compound & symmetry & functional & E_form [eV atom⁻¹] \\
\hline
Cs2VO3 & Cmcm & r2SCAN+U+rVV10 & -2.26 \\